formula & space group & functional & shortest distance between two atoms other than H [Å] \\
\hline
GeSi3 & C2 & DFT-PBE & 2.335 \\